Simulation summary

When a shorted capacitor of polar (Pca21) Hf0.5Zr0.5O2 (001) between Ti-ended TiN(111) electrodes (8 cation planes thick, ordered alloy, rock-salt TiN strained to fit the film, abrupt single-domain model, polarization counted from cubic fluorite, with Nb in place of the metal of the electrode's first plane at its top interface, polarized away from the top interface, at the interface that the polarization points away from) is calculated with r2SCAN+rVV10 (remark: not checked against measurements; the film became distorted at an interface), the surface density of contacts between the film's Hf and the electrode's Nb is 12.6 per nm², the minimum d(Hf–Nb) across the interface (film Hf, electrode Nb) is 2.97 Å and the average Hf(film)–Nb(electrode) bond length is 3.45 Å.